Simulation summary

At the HSE level, the (010) surface of Hf2NbWC4 (space group C2/m) (7.9 Å film) (remark: doubtful: it includes the strain energy of another functional's geometry) shows a surface energy of 3.31 J m-2.
According to GGA-PBEsol, the Na$_{2}$PtS$_{2}$(010) surface (space group Immm) (9.9 Å thin film) has a work function of 4.64 eV.
At the HISS level, the (110) surface of chalcopyrite CuBSe2 (space group I-42d) (7.4 Å film) shows an ionisation energy of 6.17 eV.
At the vdW-DF-cx level, Ga substituting for Au in CuAuSn (space group I4/mmm) (1 in 10) shows a density of states within about 0.4 eV of the Fermi energy of 0.313 states/eV per atom.
At the HSE level, Si on a lattice site (SiRh) in Rh (space group Fm$\bar{3}$m) (substituted fraction x = 1/27) shows a substitution energy E$_{sub}$ of -1.94 eV.
According to r²SCAN, Ta3NbAs4Se4 (space group C2) has a mean atomic volume of 19.0 Å³ per atom.
According to r²SCAN+SOC, Au$_{4}$Si (space group C222$_{1}$) has a density of states within about 0.4 eV of the Fermi energy of 0.147 states/eV per atom.
According to SCAN+rVV10, neutral Mg on the Ni site (MgNi) in MgNi$_{4}$Sc (space group F$\bar{4}$3m) (24-atom supercell) has a density of states within about 0.4 eV of the Fermi energy of 0.713 states/eV per atom.
At the PET-OMat-S (machine-learned potential) level, a neutral Cd monovacancy (VCd) in ordered Mg$_{0.25}$Cd$_{0.25}$Zn$_{0.5}$O (space group I$\bar{4}$2m) (32-atom supercell, referenced to the pure elements) (remark: doubtful: the cell, or its vacuum, may be too small for this result) shows a formation energy of 4.34 eV.
At the HISS+SOC level, the Br$_{2}$CuLi$_{4}$N(100) surface (space group Immm) (9.1 Å thin film) shows a calculated E$_{gap}$ of 1.24 eV.
According to r²SCAN, a Cr dopant on an Au site (CrAu) in δ-AuSn (substituted fraction x = 1/16) (remark: doubtful) has a density of states within about 0.4 eV of the Fermi energy of 0.329 states/eV per atom and a total magnetization of the cell of 4.457 μB.
At the HSE level, the F$_{3}$HMgRb$_{2}$(100) surface (space group Immm) (8.1 Å thin film) shows a surface energy of 0.32 J m-2.
At the HISS level, the CuInPd$_{2}$(11$\bar{2}$0) surface (space group P3m1) (7.3 Å thin film) shows a density of states within about 0.2 eV of the Fermi energy of 0.333 states/eV per atom.
At the PBEsol+DMFT level, an Au dopant on an Al site (AuAl) in AlFe$_{2}$Mn (space group Fm$\bar{3}$m) (substituted fraction x = 1/8) (remark: not the ground state) shows a largest local d moment surviving at long times in the paramagnet of 2.962 μB and a largest instantaneous d-shell moment m$_{inst}$ of 3.271 μB.
According to r²SCAN+rVV10, SnB2O3F2 (space group P31m) (remark: without LO-TO splitting) has a highest Γ-point phonon frequency of 1021 cm^-1.
At the optPBE-vdW level, a neutral Cu interstitial in Y6VO12 (space group R-3) (38-atom cell) shows a density of states within about 0.4 eV of the Fermi energy of 0.081 states/eV per atom, a near-E$_{F}$ spin polarization of -78.31 %, a total magnetization of the cell of 1.002 μB and a maximum spin magnetic moment on a single atom of 0.538 μB.
According to r²SCAN, ordered Hf$_{0.75}$Zr$_{0.25}$O$_{2}$ (space group I$\bar{4}$2m) has a formation energy from the elements of -3.75 eV per atom.
According to PET-OMat-S (machine-learned potential), La$_{4}$PdPt$_{3}$Y$_{6}$ (space group P1) has a bulk modulus B$_{0}$ of 45 GPa.
According to r²SCAN, AlCSc$_{2}$Y (space group P4/mmm) has a density of states within about 0.4 eV of the Fermi energy of 0.297 states/eV per atom.
At the r²SCAN level, a (110)-oriented film of AlAuTa$_{2}$ (~8 Å thick, outermost Al replaced by In) shows a work function of 4.50 eV.
At the HSE level, Zn substituting for Ag (site 2 of 5) in SrLaAg10 (space group Pmmm) (1 in 20) shows a density of states within about 0.4 eV of the Fermi energy of 0.414 states/eV per atom.
According to HSE, neutral Ga on the Mg site (GaMg) (next to 8 Au, 2 Ga and 4 Mg) in Au$_{6}$GaMg$_{5}$ (space group C2/m) (24-atom supercell) (remark: doubtful) has a density of states within about 0.4 eV of the Fermi energy of 0.265 states/eV per atom.
At the TASK level, the ordered In$_{0.2}$Al$_{0.8}$P$_{0.4}$As$_{0.6}$(100) surface (space group Imm2) (4.0 Å thin film) shows an ionisation energy of 5.43 eV.
According to MACE-MPA-0 (machine-learned potential), Co$_{4}$Ni$_{3}$Pt (space group R3m) (remark: without LO-TO splitting) has a highest Γ-point phonon frequency of 256 cm^-1.
At the HSE level, the (10-11) surface of CaHfO3 (space group R-3) (9.1 Å film) shows a calculated minimum direct band gap of 4.902 eV.
At the MACE-MPA-0 (machine-learned potential) level, Mn5Ir (space group P-62m) shows a min. optical phonon freq. at Γ (imag. as negative) of 99.49 cm^-1.
At the GGA-PBEsol level, NbNi$_{9}$Ti$_{2}$Zr$_{3}$ (space group Cm) shows a mean atomic volume of 13.6 Å³ per atom.
According to PET-MAD-S 1.6 (machine-learned potential), a neutral Ir vacancy in D019 WIr3 (space group P63/mmc) (24-atom cell, Ir-rich) has a formation energy of 2.64 eV.
At the r²SCAN+SOC level, neutral Pt on the Nb site (PtNb) (next to 10 Nb and 4 Pt) in Nb$_{4}$Pt (space group Fmmm) (Nb-rich environment, 35 atoms per supercell) (remark: doubtful: it includes the strain energy of another functional's geometry) shows a formation energy of 0.49 eV.
According to r²SCAN, the BaGaPd$_{2}$Sb(100) surface (space group P4/nmm) (4.6 Å thin film) has a surface energy of 0.70 J m-2.
According to HSE, a Ni dopant on a Ru site (NiRu) in Co$_{5}$RuTa$_{2}$ (space group Cmmm) (substituted fraction x = 1/4) has a density of states within about 0.4 eV of the Fermi energy of 0.328 states/eV per atom.
According to HSEsol, the CdEuPb(11$\bar{2}$0) surface (space group P6$_{3}$mc) (5.0 Å thin film) (remark: doubtful: it includes the strain energy of another functional's geometry) has a surface energy of 0.83 J m-2.